Formula & Symmetry & System & Functional & V/N [Å^3/atom] \\
\hline
hexagonal YFI2 & P63/mmc, no. 194 & (11-20)-plane biaxial strain: +1.5% & rVV10 & 29.0 \\